Computed values

r2SCAN on HSE06 geometries gives the Se-H pair (Se_{As}–H_{i}) in gallium arsenide (charge +1, spin 1/2, about C3v symmetry, nucleus: Se with 1 H at 1.76 Å and 3 Ga at 2.52 to 2.53 Å, part of the defect and with the most spin) (remark: this charge is never the stable one; the isotropic part lacks core polarization; in a test radical the isotropic part was over 25% off the all-electron value) a selenium-77 isotropic hfcc of 338 MHz and a uniaxial hyperfine parameter (A∥ − A_iso)/2 of selenium-77 of 195 MHz.
PBE0-D3(BJ)//ωB97X-D3(BJ) predicts that the reactant complex of the gas-phase protolysis Ta(OH)2F3 + H2O → Ta(OH)3F2 + HF (singlet) (remark: not checked against measurements) has a H_rel (298 K, separated reactants as zero) of -65.5 kJ/mol.
harmonic transition-state theory on RPBE//rev-vdW-DF2 predicts that the reaction SiH3Cl* → SiH2Cl* + H* on Co/Si-terminated CoSi(100) precovered with 1.9 (EtCp) per nm² (1.56 nm² cell) has a lg(k_rev/s⁻¹) at 300 °C, site-normalised, unit coverages of 9.5 and a common logarithm of the reaction probability per surface collision from the gas phase at 300 °C, layer blocking not included of -1.2.
HSE06-D3(BJ)//r2SCAN+rVV10 predicts that the etch step (*Ge)3GeBr + Br(g) → (*Ge)2GeBr2 + *Ge• (Br• breaking the Ge-Ge back bond) on (111) surface of germanium with one H atop every top-layer Ge atom (A = 1.25 nm² per surface cell) (remark: this method missed its lab check on barriers; a barrierless path may exist; its electronic state is in doubt; semilocal DFT tends to lower or remove radicals' barriers; the products lie above the transition state; the saddle covers only part of the step; the saddle may be that of another motion; without the halogen atom's spin-orbit coupling) has a saddle-point energy relative to the separated reactants of -0.60 eV.
ωB97M-V//ωB97X-D3(BJ) gives the gas-phase ligand exchange Ru(acac)2(CO)2 + SiH(CH3)3 → RuH(acac)(CO)2 + Si(CH3)3(OC(CH3)(CHC(CH3)(O))) (acac: acetylacetonate) an Eckart tunneling correction factor for the highest transition state at 100 °C of 1, an Eckart tunneling correction factor for the highest transition state at 200 °C of 1, an Eckart tunneling correction factor for the highest transition state at 300 °C of 1 and an Eckart tunneling correction factor for the highest transition state at 400 °C of 1.
PBE0-D3(BJ)/SMD//B3LYP-D4 gives the aqueous cleavage of the Si-H bond of SiH(SiH3)2-H (a cluster model of silicon) by OH⁻ (2 further explicit waters, etchant at 1 mol/L, associative path) (remark: this method missed its lab check; the change with temperature is unreliable; rough, as its top isn't a saddle) a log10 of the reaction rate per bond in 1/s from the Eyring equation at 80 °C with 1 M etchant of 4.1.
HISS + one-dimensional multiphonon theory with HSE06 coupling gives W on Hf's site next to interstitial H in HfZrO4 (Pc) (net spin 1 μB at charge 0 and 2 μB at charge -1, in a metastable form at charge 0) (remark: such values missed their lab check badly, and real capture can be far faster) an electron trapping cross-section at 300 K, direct multiphonon mechanism, trap charge 0 before capture of 1.7e-16 cm².
r2SCAN+rVV10 predicts that an isolated slab with 7 metal-atom layers built from bulk P42/nmc HfO2 in the (112) orientation (indexed with a = 3.6 Å, b = 3.6 Å, c = 5.2 Å, no adsorbates) (remark: not checked against measurements) has a surface stress component parallel to the 5.04 Å lattice vector (positive = tensile) of -3.55 N/m, a surface stress τ transverse to the 5.04 Å unit-cell edge (τ > 0 tensile) of 2.92 N/m and a shear surface stress along the 5.04 Å cell edge (absolute value) of 0.03 N/m.